[PBEsol ΔSCF on HSE06 geometries] amorphous HfO2 on amorphous InGaZnO4, Ga atom (bonded to 5 O at 1.88 to 2.05 Å; 2.4 Å from the defect's centre; 2.6 Å into the amorphous InGaZnO4 from the interface) at an O vacancy (charge +2; 0.9 Å into the amorphous InGaZnO4 from the interface) in a stack (remark: atoms' shifts narrowly missed their lab check; one small model of the interface; includes a wider rearrangement of the stack): Ga 2p core-level shift with respect to the mean binding energy in the interior of a-InGaZnO4 without the defect = 0.35 eV, gallium 2p chemical shift excluding final-state screening, referred to the average photoemission line inside the amorphous InGaZnO4 film without the defect = 0.34 eV, screening contribution to the Ga 2p binding-energy shift with respect to the average inside the a-InGaZnO4 without the defect = 0.01 eV
[HSE06-D3(BJ)//r²SCAN+rVV10] H-terminated Si(100)-(2×1) (one H per dimer atom), etch step (*Si)2(*SiH)SiH + F2(g) → (*Si)2SiHF + *SiHF (F2 breaking the Si-Si dimer bond; biaxially strained by +2%), 1.23 nm² surface cell (remark: its k-points omit Γ, so the gap may be too wide): calculated E_gap (thin slab, incl. surface states, before reaction) = 2.08 eV, highest occupied level of the slab relative to the vacuum level before reaction = -5.67 eV, position of the slab's lowest empty level prior to reaction, with the vacuum level set to zero = -3.59 eV, calculated post-step slab gap (thin slab, incl. surface states, free of gaseous products) = 2.09 eV, highest occupied energy level of the slab relative to vacuum after the reaction step and removal of any gaseous product = -6.00 eV, lowest unoccupied energy level of the slab relative to vacuum after the reaction step and removal of any gaseous product = -3.90 eV
[HSE06 on r²SCAN geometries] In-Ga-Zn oxide (amorphous, 1:1:2 metal atomic ratio), O atom (bonded to 1 In, 1 Ga and 2 Zn; 2.99 Å from the defect) at an O vacancy holding one H (charge -1; as H on metal; the missing O was bonded to 2 In and 2 Zn; nearest metals Zn at 1.9 Å, In at 2.1 Å, Zn at 2.7 Å, In at 3.0 Å and Ga at 3.2 Å) (remark: such values missed their lab check; a learned potential made the glass; metals trap two of the electrons, and in HSE06 such forms are almost never as stable as charge +1): ¹⁷O quadrupole coupling constant (C_Q) = 2.19 MHz
[GGA-PBEsol] perovskite-type CaTiO3 in which strontium replaces 1 of the calcium atoms and hafnium replaces 1 of the titanium atoms in 8 formula units, SG P1, 1 SQS cell, unstressed, pc axes a ≤ b ≤ c (remark: not checked against measurements): length of lattice vector a = 3.831 Å, b-axis length = 3.846 Å, lattice parameter c = 3.849 Å, formula-unit volume = 56.70 Å3
[HSE06 on r²SCAN geometries] In-Ga-Zn oxide (amorphous, 1:2:1 metal atomic ratio), Ga atom (with a share of the trapped electrons; neighbours O at 1.86, 1.87 and 1.89 Å; nearest metal Ga at 2.49 Å; 5.09 Å from the defect) at interstitial H (charge -1; as a hydroxyl; nearest metals Zn at 2.3 Å, Ga at 2.6 Å, In at 2.7 Å, In at 2.7 Å and In at 2.8 Å) (remark: such values missed their lab check; a learned potential made the glass; metals trap two of the electrons, and in HSE06 such forms are almost never as stable as charge +1; includes a lasting rearrangement of the glass): ⁷¹Ga C_Q = -21.6 MHz, asymmetry parameter of the nuclear quadrupole interaction = 0.16
[r²SCAN] Al diffusion along the Σ3 (112)[1-10] symmetric tilt grain boundary in fcc Ir (remark: this method missed its lab check): Q ∥ [1-10] (incl. any defect formation) = 2.99 eV, Q ∥ [11-1] (incl. any defect formation) = 3.25 eV
[r²SCAN+rVV10] Al3O3N (amorphous), reaction Al-O + H2 → Al-H + H-O of one molecule with one Al-O bond, at one 1.76 Å bond picked as typical, with the attacked Al bonded to 2 O and 2 N, and the leaving O to 3 Al at angles of 93° and 137° to the bond, at the transition state (remark: a learned potential made the glass; other bonds change too; the attacked bond doesn't fully break): imaginary frequency ω_i of the unstable mode in an otherwise rigid glass = 206 cm-1, interatomic distance from the attacked Al center to the leaving-group O = 1.96 Å, separation between the Al under attack and the incoming molecule's attacking H = 1.76 Å, distance of the transferred hydrogen from the incoming molecule's attacking hydrogen = 1.26 Å, separation between the departing oxygen and the hydrogen being transferred = 1.06 Å
[r²SCAN] Ca interstitial in a-Ga2O3, charge: +2, configurational average over supercells (remark: a learned potential made the glass): Bader net charge q_B of Ca at the top of the migration barrier = 1.58 e, net spin moment at the transition state of migration = 0.0 Bohr magnetons, minimum Ca–neighbour separation at the saddle point of the migration path = 2.21 Å, elastic strain energy of the glass network at the migration transition state = 4.74 eV
[HSE06 ΔSCF on r²SCAN+rVV10 geometries] fluorinated ZnO(10-10) (wurtzite) with F at 11.9 per nm², Cl atom (in Cl3Zr; bonded to Zr) of reacted ZrCl4 (split into Cl3F2Zr (with F2 from the slab, on O and Zn) and Cl (on Zn)), surface concentration Γ = 0.75 nm⁻² (remark: not checked against measurements; the surface is metastable, as it has a lower form; other products may be lower): Cl 2p3/2 XPS chemical shift referenced to the Cl atom bonded to Zr in the free ZrCl4 molecule = -0.73 eV
[rev-vdW-DF2//r²SCAN+rVV10] α-cristobalite SiO2(101) with 4.9 single silanols per nm², reaction O-Cr(acac)2* + H2O → O-Cr(OH)(acac)* + Hacac (co-reactant's ligand exchange; following O-H* + Cr(acac)3 → O-Cr(acac)2* + Hacac; the grafted Cr is bonded to one O and one OH of the surface), 1.63 nm² cell (remark: not checked against measurements): E_ads before reaction (negative = bound) = -0.81 eV, E_rxn (separated products vs. separated reactants) = 1.80 eV, energy of the separated products relative to the separated reactants, at the best site found = 1.31 eV, reaction energy from separated reactants to adsorbed products, before desorption = 0.23 eV, product desorption energy = 1.57 eV
[ωB97M-V/C-PCM//B3LYP-D4] H2O2-induced oxidation in water of the Ga–P linkage in a Ga(OH)2(H2O)–PH2 cluster representing GaP, 1 explicit waters beyond the reactants, c(etchant) = 1 mol/L, multistep oxidation (remark: this method missed its lab check; includes the metal's uptake of water; the metal may hold too few waters): complexation free energy at 25 °C (reactant complex minus separated reactants) = -3.0 kJ mol⁻¹, ΔG of TS1 for Ga-O bond formation at 25 °C with respect to the separate reactants = 28.8 kJ mol⁻¹, Gibbs free energy of the first intermediate (bond intact, new non-water ligand on the metal) relative to the separated reactants at 25 °C = 9.5 kJ mol⁻¹, Gibbs free energy of TS2 (3 H transfers) relative to the separated reactants at 25 °C = 74.4 kJ mol⁻¹, G_rel of intermediate 2 after coordination of a new non-water ligand to the metal and before bond cleavage (25 °C, reference: separated reactants) = 12.6 kJ mol⁻¹, Gibbs free energy of the product complex relative to the separated reactants at 25 °C = -352.3 kJ mol⁻¹
[harmonic transition-state theory on r²SCAN+rVV10//rev-vdW-DF2] O loss from MoO2Br2* to give MoOBr2* and O* on the Si-terminated (110) facet of Mo3Si already carrying 5.9 I adatoms per nm², surface cell area 1.35 nm² (remark: the same calculation in rev-vdW-DF2 missed its lab check on clean surfaces' barriers; the layer rearranges into a higher form than its reference, and a lower one may exist; may be too fast, as any rise to the separated fragments isn't counted): decadic logarithm of the forward rate coefficient in s⁻¹ at 200 °C = 8.6, decadic logarithm of the forward rate coefficient in s⁻¹ at 300 °C = 9.4, decadic logarithm of the forward rate coefficient in s⁻¹ at 400 °C = 9.9, log10(s_r) at 300 °C, with s_r the reactive sticking coefficient without blocking by the layer = -2.3
[r²SCAN ΔSCF] ordered Hf0.5Zr0.5O2 (space group Pc), Ta–La complex (Ta_Hf–La_Zr), polar orthorhombic phase, Hf and Zr in alternate (001) planes, charge 0, atom: Ta with 7 O at 1.93 to 2.30 Å, part of the defect (remark: such values missed their lab check, which had only other elements; the frozen core may make Ta's shifts 10 to 20% too large): Ta 4f core-level binding energy shift relative to substitutional Ta on the Hf site in charge state +1 = -0.28 eV, initial-state Ta 4f binding-energy shift with respect to the Ta_Hf defect with charge +1 = -0.30 eV, final-state screening term in ΔE_B(Ta 4f) relative to Ta_Hf(q = +1) = 0.02 eV
[PW6B95-D3(BJ)//ωB97X-D3(BJ)] pre-reactive complex in the gas-phase insertion reaction of MoBr4 with SiH2 to give Mo(SiH2Br)Br3, triplet spin state (remark: not checked against measurements): ΔH_298 with respect to the isolated reactants = -114.7 kJ mol⁻¹
[HSE06] β-Ga2O3, Li–Al complex (Li_Ga–Al_Ga), charge +1, spin 3/2, on the Ga site with 4 O at a mean 1.84 Å and the Ga site with 6 O at a mean 2.00 Å, about C1 symmetry, nucleus: O with 3 Ga at 1.85 to 2.00 Å, 4.98 Å from the atom with the most spin (remark: the ground state is unsure): ¹⁷O HFC principal value A_ii (lowest in magnitude) = -3.84 MHz, ¹⁷O HFC principal value A_ii (second largest in magnitude) = -3.93 MHz, principal component of A(¹⁷O) with the largest absolute value = -28.7 MHz, core-polarization contribution to the ¹⁷O isotropic hyperfine coupling constant = 6.98 MHz
[GGA-PBEsol] MgO, Pt interstitial, in the energetically most favorable arrangement on its migration route (remark: not checked against measurements): Ω_rel at q = 0 = 36.3 Å3
[HSE06] C (space group Fd-3m), Al on C's site next to Be on C's site, in its lowest form at each charge: trap level E_t − E_v (1−/0) = 1.28 eV, pressure coefficient of the (0/-1) transition level relative to the valence band maximum = 3 meV/GPa, d[E_C − ε(0/-1)]/dP = 2 meV/GPa
[HISS] O vacancy defect near the polar-face SiO2/4H-SiC interface, model no. 3, a-SiO2/4H-SiC(000-1) (C face), interface 2, 2.3 Å into the a-SiO2, site with 2 Si neighbours, E_F = E_VBM(4H-SiC), vs. O2 molecules (remark: one site in one model; not checked against measurements): formation energy (q = +2) = 5.85 eV, formation energy (q = +1) = 6.12 eV, formation energy (q = 0) = 5.72 eV
[ωB97X-D3(BJ)] product complex of the gas-phase silylation Ti(N(CH3)2)2Cl2 + Si2H6 → Ti(N(CH3)2)(SiH3)Cl2 + SiH3N(CH3)2, multiplicity = 1: entropy relative to the separated reactants at 298 K and 1 bar = -177.3 J/(mol K), Hirshfeld charge of the first reactant fragment = 0.03 e
[B3LYP-D4/C-PCM] the first transition state in the aqueous cleavage of the Al-Sb bond of Al(OH)2(H2O)-SbH2 (a cluster model of AlSb) by acid hydrolysis with H3O⁺, 3 further explicit waters, etchant at 1 mol/L, hydrolysis; at this point: Al-Sb breaks: imaginary frequency magnitude = 77 cm-1
[r²SCAN+rVV10] ZrSSe monolayer (Se-Zr-S from the bottom) on HfSe2, the upper layer displaced by 1/6 of the long diagonal of the cell relative to AbC CaB stacking, site labels read bottom to top with capitals for anions, layers strained to one common lattice, AbC AbC stacking at 1/3 (remark: not checked against measurements): total energy relative to the AbC AbC-stacked bilayer = 53.43 meV per unit cell, d_int (distance between the layers' facing atomic planes) = 3.468 Å, dipole potential step (upper vacuum relative to lower vacuum) = 43.8 mV
[HSE06 on r²SCAN geometries] In-Ga-Zn oxide (amorphous, 1:1:4 metal atomic ratio), Ga atom (with a share of the trapped electrons; neighbours O at 1.81, 1.84 and 1.87 Å; nearest metal In at 2.65 Å; 2.96 Å from the defect) at interstitial H (charge -1; as a hydroxyl; nearest metals Zn at 2.5 Å, Zn at 2.7 Å, Zn at 2.8 Å, Zn at 2.8 Å and Ga at 3.0 Å) (remark: such values missed their lab check; a learned potential made the glass; metals trap two of the electrons, and in HSE06 such forms are almost never as stable as charge +1): ⁷¹Ga C_Q = 17.3 MHz, asymmetry parameter of the nuclear quadrupole interaction = 0.71
[HSE06] cubic Y2O3 (space group Ia-3), O–Zr complex (O_i–Zr_Y), charge 0, spin 1/2, on the Y site with 6 O at a mean 2.28 Å, about C1 symmetry, nucleus: O with 4 Y at 2.23 to 2.32 Å, 2.82 Å from the atom with the most spin (remark: this charge is never the stable one): ¹⁷O A_iso = -5.48 MHz, anisotropic part b of the ¹⁷O hyperfine interaction (A∥ = a_iso + 2b) = -4.60 MHz, ¹⁷O nuclear quadrupole coupling e²Qq/h = -0.72 MHz, nuclear quadrupole coupling asymmetry η = 0.62, spin density integrated over the atom's Voronoi cell = 0.025 electrons, l = 0 projected spin population in the atom's PAW sphere = 0.001 electrons
[r²SCAN ΔSCF on r²SCAN+rVV10 geometries] bare Pd(111), Si atom (in SiH; bonded to H, and to 3 Pd of the surface) of reacted SiH4 (split into SiH (on Pd) and 3 × H (on Pd)), coverage 0.95 per nm² (remark: its lab check passed, but had no case like this; other products may be lower): binding energy of the Si 2p3/2 photoemission line (zero at the Fermi level, calibrated using one measured line) = 99.45 eV
[HSE06] m-HfO2, vacancy–Sr complex (V_O–Sr_Hf), charge +1, spin 1/2, on the O site with 3 Hf at a mean 2.08 Å, about C1 symmetry, nucleus: Hf with 7 O at 2.04 to 2.26 Å, 2.21 Å from the atom with the most spin (remark: this charge is never the stable one; the isotropic part lacks core polarization): ¹⁷⁷Hf HFC principal value A_ii (lowest in magnitude) = -12.3 MHz, ¹⁷⁷Hf A-tensor eigenvalue of intermediate magnitude = -13.1 MHz, largest-magnitude principal value of the ¹⁷⁷Hf hyperfine tensor = -13.7 MHz
[PBE0-D3(BJ)/SMD//B3LYP-D4] the aqueous oxidation of the Si-Si bond of SiH(SiH3)2-SiH3 (a cluster model of silicon) by H2O2, 2 further explicit waters, etchant at 1 mol/L, multistep oxidation (remark: this method missed its lab check; the change with temperature is unreliable): log10 of the Eyring rate constant per bond (s⁻¹) at 80 °C and 1 M etchant = -7.2
[LAK on r²SCAN geometries] amorphous indium zinc oxide with an atomic In:Zn ratio of 1:1, O atom (bonded to 2 In and 2 Zn; 2.50 Å from the defect) at interstitial H (charge -1; as H on metal; nearest metals Zn at 1.6 Å, Zn at 1.6 Å, In at 2.9 Å, In at 2.9 Å and In at 3.2 Å) (remark: such values missed their lab check; a learned potential made the glass; usually not the lowest form at this charge; includes a lasting rearrangement of the glass): ¹⁷O quadrupole coupling constant (C_Q) = 4.01 MHz
[rev-vdW-DF2//r²SCAN+rVV10] OH adsorbed on hydroxylated monoclinic ZrO2(001), with 7.5 bridging OH per nm², not dissociated, surface concentration 0.93E14 cm-2 (remark: not checked against measurements): adsorbate binding energy E_b (more negative = stronger binding) = -1.55 eV
[LDA] polar orthorhombic (Pca21) HfO2 with Y on 6.25% of the cation sites and V on 6.25% of the cation sites, zero external stress, single Hf28Y2V2O64 SQS cell, concerted ferroelectric switching via tetragonal geometry (remark: the same calculation in r2SCAN+rVV10 missed its lab check; the tetragonal structure is distorted; real films switch at far lower fields): ideal coercive field from the steepest point of the switching energy profile, forward = 10.7 MV/cm, backward intrinsic coercive field (maximum-slope estimate from the switching path) = 14.6 MV/cm
[ωB97M-V//ωB97X-D3(BJ)] gas-phase abstraction Ru(Me-amd)2(CO)2 + CH3 → Ru(CH3NC(CH2)NCH3)(Me-amd)(CO)2 + CH4, Me-amd: N,N'-dimethylacetamidinate (remark: this method missed its lab check on transition metals' reaction enthalpies): ΔH of reaction at 298 K = -37.5 kJ mol⁻¹, free enthalpy of reaction Δ_rG at 100 °C and 1 bar = -34.2 kJ mol⁻¹, free enthalpy of reaction Δ_rG at 200 °C and 1 bar = -33.6 kJ mol⁻¹, free enthalpy of reaction Δ_rG at 300 °C and 1 bar = -33.1 kJ mol⁻¹, free enthalpy of reaction Δ_rG at 400 °C and 1 bar = -32.7 kJ mol⁻¹
[r²SCAN+rVV10] polar orthorhombic (Pca21) ZrO2 with Y on 6.25% of the cation sites and W on 3.12% of the cation sites, stress-free, one quasi-random Zr29Y2WO64 cell, uniform polarization reversal through the tetragonal structure (remark: not checked against measurements): polarization reversal barrier = 31.5 meV per formula unit, relative energy of the reversed state (initial state = 0, dopants not redistributed) = -5.7 meV per formula unit, P_s along c (ΔP/2) = 52.5 μC cm⁻²
[optB88-vdW//rev-vdW-DF2] the reaction CH3CH(CH3)NCHCHNC(CH2)CH3* → CH3CH(CH3)NCH* + CH3C(CH2)NCH* on Ni/Si-terminated NiSi(010) (axes b < a < c) (remark: not checked against measurements): ΔE_rxn (species adsorbed separately) = -0.06 eV